First-principles data

A (010)-oriented film of ordered Sn0.5Ge0.25Si0.25 (about 8 Å thick, orientation given in the ordered crystal's axes, with lead in place of the outermost germanium) was studied in LDA, where its vacuum work function equals 4.29 eV.
The (11-20) surface of BiSb (R3m) (4.5 Å film) was studied in PBEsol+D3(BJ), where its vacuum work function equals 4.15 eV.
Within LDA, ordered Sn0.5Ge1.5Pb (100) (I-4m2, tetragonal) (6.7-Å-thick slab) is found to have a vacuum work function of 4.70 eV.
TiMo2Si6 (001) (C222, orthorhombic) (12.9-Å-thick slab) was studied in PBEsol, where its vacuum work function equals 4.40 eV.
Within PBEsol, rock salt tantalum carbide (110) (Fm-3m, cubic) (7.9-Å-thick slab) is found to have a vacuum work function of 4.10 eV. Experimentally, TaC (Fm-3m) has a work function of 3.7 eV (in vacuum, approximate).
Within PBE, B2NP (11-20) (R3m, rhombohedral) (10.2-Å-thick slab) is found to have a vacuum work function of 4.76 eV.
Within r²SCAN, FeNi2 (100) (I4/mmm, tetragonal) (3.8-Å-thick slab) is found to have a vacuum work function of 3.99 eV.
RuNiAl2 (110) (P4/mmm, tetragonal) (4.2-Å-thick slab) was studied in PBE, where its vacuum work function equals 4.77 eV.
A (10-10)-oriented film of titanium (Ti) (thickness ~14 Å, Mo replacing the outermost Ti atoms) was studied in PBEsol, where its vacuum work function equals 4.36 eV.
Within LDA, fcc silver (001) (12.4-Å-thick slab) is found to have a vacuum work function of 4.68 eV. Experimentally, it has a work function of 4.64 eV (fcc, single crystal, (001) face).
Within PBE, the (100) surface of Ti2Mo2CN (Imm2) (8.4 Å film) is found to have a vacuum work function of 3.73 eV.
A freestanding sheet of SnSTe was studied in PBEsol (remark: doubtful), where its vacuum work function equals 5.54 eV.
The (10-10) surface of Au5CuSn6 (P-3m1) (7.5 Å film) was studied in PBEsol, where its vacuum work function equals 4.29 eV.
Within PBE, a (100)-oriented film of titanium dioxide (TiO2) (thickness ~9 Å, Se replacing the outermost O atoms) is found to have a vacuum work function of 5.42 eV.
The (001) surface of FeSi-type RuSi (P213) (9.5 Å film) was studied in HSE06, where its vacuum work function equals 4.82 eV.
A (100)-oriented film of TaWGe2Si2 (about 8 Å thick, orientation given in the ordered crystal's axes, with carbon in place of the outermost germanium) was studied in PBEsol, where its vacuum work function equals 4.58 eV.
Within r2SCAN+rVV10, YSn3 (111) (Pm-3m, cubic) (10.6-Å-thick slab) is found to have a vacuum work function of 3.94 eV.
ordered In0.5Ga0.5Sb (010) (Cm, monoclinic) (11.4-Å-thick slab) was studied in PBEsol+D3(BJ), where its vacuum work function equals 4.30 eV.
ordered Hf0.5Zr0.5C (110) (P4/mmm, tetragonal) (9.4-Å-thick slab) was studied in PBE, where its vacuum work function equals 3.99 eV.
L10 AuAg (101) (7.2-Å-thick slab) was studied in PBEsol, where its vacuum work function equals 4.93 eV.
A freestanding sheet of TaWSe4 (Pmmn, orthorhombic) (thickness 1 layer) was studied in LDA, where its vacuum work function equals 5.56 eV.
A (110)-oriented film of TiTaSi4 (about 8 Å thick, orientation given in the ordered crystal's axes, with germanium in place of the outermost silicon) was studied in LDA, where its vacuum work function equals 4.46 eV.
Within optB88-vdW, TaIrSi (010) (Pnma, orthorhombic) (7.6-Å-thick slab) is found to have a vacuum work function of 5.15 eV.
delta-Al3Ni2 (0001) (14.7-Å-thick slab) was studied in r²SCAN, where its vacuum work function equals 4.43 eV.